Simulation summary

compound  symmetry  system  theory  remark  result
CsRbPdSe2  C2/m, #12  -  PBEsol+DMFT  -  maximum dynamically screened moment of a d shell in the paramagnetic state 0.011 Bohr magnetons; instantaneous d-shell moment (maximum over sites) 0.770 Bohr magnetons
Bi3SbS2Se2Te2  Cm, #8  -  SevenNet-0 (machine-learned potential)  doubtful: it includes the strain energy of another functional's geometry  alloy formation enthalpy from the C2/m parent compounds Sb2SSeTe and Bi2SSeTe -1.740 meV/atom
ordered Zr2.5Ti2.5Ge3  Amm2, #38  -  LDA  -  electronic DOS in a window of about ±0.4 eV centered on the Fermi energy 0.662 states/eV per atom
BaZrAs2O8  P-3, #147  Ge_As defect, site fraction 1/6  r²SCAN  -  a 5.367 Å; c-axis length 7.578 Å; doped-site bond distance d_avg, averaged over the 4 nearest neighbours 1.745 Å; relative change in volume per atom 0.482 %
Cs4RhO4(0 1 0) surface  C2/m, #12  6.6 Å thick film  r²SCAN  -  ionization energy 1.90 eV
MgBeSnPbP4  I-4, #82  -  mBEEF  -  reciprocal of the direction-averaged inverse hole effective mass 0.254 mₑ
Ta4TiV3Fe4  P2/m  -  PET-OMat-S (machine-learned potential)  -  isotropic aggregate VS 2.530 km s⁻¹; Debye temperature from elastic constants 349.2 K
gold difluoride  Cmce, #64  two-dimensional structure, 2-layer  HSE06+D3(BJ)  doubtful  work function Φ 6.30 eV
Cd7ZnS8  Amm2  Ga substituting for Cd (site 2 of 5), 1 in 14  HSE  doubtful: it includes the strain energy of another functional's geometry  substitution energy 1.14 eV
IrAl3  P6_3/mmc, #194  Hg_Al defect (3-fold site), 16.7% Hg substitution  HSE  -  electronic DOS in a window of about ±0.4 eV centered on the Fermi energy 0.135 states/eV per atom
Pt4Ag  C2/m, #12  -  PET-OMat-S (machine-learned potential)  -  B0 206 GPa
Cd11CuZn2S2Te12  P1  -  SCAN  -  computed largest energy gap near the Fermi level 0.766 eV; computed gap between the highest occupied and lowest unoccupied levels 0.000 eV